Formula & Case & Functional & Remark & Result \\
\hline
SiH₄* dissociation into SiH₃* + H* on the Rh(111) surface at an acac coverage of 1.9 nm⁻² & 1.57 nm² cell, acac: acetylacetonate & RPBE//rev-vdW-DF2 & an adsorbed state may be short-lived; it may split as it lands; the saddle is mainly another motion than the bond's breaking; the reactant is unbound in this method, so this means little & activation energy from the adsorbed reactant 0.10 eV \\
reaction CoCl* → Co* + Cl* on Si-terminated CoSi2(111) precovered with 16.1 Si per nm² & cell cross-section 1.12 nm^2 & rev-vdW-DF2 & this method missed its lab check on clean surfaces' barriers & activation energy from the adsorbed reactant 0.35 eV; activation barrier for the back reaction starting from separately adsorbed products 0.33 eV; transition-state energy relative to that on the clean surface, both referenced to the gas phase 0.21 eV \\
elementary step AlH₂I* + * → AlHI* + H* on θ-CuAl₂(001) with Al termination & - & optB88-vdW//rev-vdW-DF2 & the same calculation in rev-vdW-DF2 missed its lab check & activation energy from the adsorbed reactant 0.35 eV; ETS relative to the gas-phase reactant -1.54 eV \\
elementary step CH₃C(C)C(C)CH* + * → CH₂C(C)C(C)CH* + H* on Ru(101̄1) & - & r2SCAN+rVV10//rev-vdW-DF2 & the same calculation in rev-vdW-DF2 missed its lab check & activation energy from the adsorbed reactant 0.52 eV \\
elementary step CH₃CH(CH₃)NC(CH₃)NC(CH₂)CH₂* + * → CH₃CH(CH₂)NC(CH₃)NC(CH₂)CH₂* + H* on Cu(111) & - & optB88-vdW//rev-vdW-DF2 & the same calculation in rev-vdW-DF2 missed its lab check & activation energy from the adsorbed reactant 1.49 eV \\
the reaction Al(EtCp)(CH3)* → Al(CH3)* + (EtCp)* on Al/Ni-terminated NiAl(110) & - & rev-vdW-DF2 & this method missed its lab check & activation energy from the adsorbed reactant 0.35 eV \\
bond-breaking step MoCl₅* → MoCl₄* + chlorine adatom on molybdenum (110) with a preadsorbed NH density of 10.7 nm⁻² & cell cross-section 1.12 nm^2 & rev-vdW-DF2 & this method missed its lab check on clean surfaces' barriers; the layer rearranges into a higher form than its reference, and a lower one may exist; an adsorbed state may be short-lived; the barrier may be too high, as the path starts above the reactants' lowest state & activation energy from the adsorbed reactant 1.20 eV \\
the reaction N2* → 2 N* on W(110) & - & rev-vdW-DF2 & this method missed its lab check & activation energy from the adsorbed reactant 0.35 eV; ETS relative to the gas-phase reactant -1.35 eV \\